Simulation summary

Crystal  System  Method  Remark  Binding energy Eb of the zinc 2p3/2 level with respect to the vacuum level of the surface without adsorbates (calibrated to one measured line) [eV]
fluorinated w-ZnO(10-10), 11.9 F nm⁻²  surface Zn atom (bonded to 2 F and 2 O, and to Br of the adsorbate; 2.6 Å below the adsorbate-free surface's top heavy atom) beside reacted HBr (split into Br (on Zn) and H (on O)), coverage 0.75 per nm²  PBEsol ΔSCF on r2SCAN+rVV10 geometries  its lab check passed, but had no case like this; the surface is metastable, as it has a lower form; its calibration, in a metal, may not carry over; other products may be lower  1028.24